Calculated properties

Pd in Fm-3m, Ar trapped at a vacancy, Ar next to 12 Pd; r2SCAN meta-GGA (remark: run without spin, though r2SCAN would give the crystal moments); Bader charge of Ar -0.07 e; Bader volume of Ar 14.7 Å³